At the r²SCAN level, V2Te3 (P21/m, No. 11) shows a total magnetic moment per atom of 0.0 μB/atom. According to r²SCAN, CuPdSe (C2/m, No. 12) has a formation energy from the elements of -0.2 eV per atom. At the r²SCAN level, Ti2PtAuAl2 (P-6m2) shows a total magnetic moment per atom of 0.3 μB/atom. According to r²SCAN, SrGa2AlGe (Imm2, No. 44) has an ε2^inter(0.5 eV) of 21, an ε2^inter(0.75 eV) of 29, an ε2^inter(1 eV) of 25, an ε2^inter(1.25 eV) of 22, an ε2^inter(1.5 eV) of 27 and an ε2^inter(2 eV) of 28. According to r2SCAN+U shifted to the HSE06 gap, CdNiF6 (R-3) has an ordinary index no at 589 nm (E ⊥ c) of 1.87 and a refractive index at 589 nm for light polarized along c of 1.90. According to r²SCAN, Sr2Gd2Ge2O (I4/mmm, No. 139) has a CIELAB lightness of 68, an a* coordinate in CIELAB color space of -2, a b* of -5 and a chroma in the CIE L*a*b* colour space of 5. According to r²SCAN, TmOs2Si2 (I4/mmm, No. 139) has a shear modulus μ of 88.6 GPa, a modulus of elasticity in tension of 229 GPa, a transverse contraction ratio of 0.29, a ρ_calc of 12.3 g/cc, a bulk modulus of elasticity of 186 GPa and a universal anisotropic index of 0.16. At the r²SCAN level, Y2In3 (Fdd2, No. 43) shows an Y-4d N(EF) per eV per Y atom of 1.10, an In-5s N(EF) per eV per In atom of 0.037 and an In-5p N(EF) per eV per In atom of 0.30. According to r²SCAN, Mg9InAl2 (P4/mmm, No. 123) has a hyperbolic bandwidth of 0.00 eV and an avg. Im ε_inter for λ from 800 to 2500 nm of 50. At the HSE06 level, Na5FeF8 (Cmmm, No. 65) shows a calculated VBM–CBM gap of 5.1 eV. According to r²SCAN, LaMg6Zn2 (P4/mmm, No. 123) has a CIELAB lightness of 89, an a* coordinate in CIELAB color space of 1, a b* of -3 and a chroma in the CIE L*a*b* colour space of 3. According to r²SCAN, ScAu8Ga2 (P-1) has a bare plasma frequency ωpl of 4.33 eV, an rms Fermi velocity ⟨v_F²⟩^(1/2) of 6.47 ×10⁵ m/s, a figure of merit ρ0λ of 18.3 ×10⁻¹⁶ Ω m², a minimum unscreened plasma frequency of 3.49 eV, a Drude plasma energy (maximum over directions) of 5.03 eV and a resistivity × MFP along the best axis of 14.1 ×10⁻¹⁶ Ω m².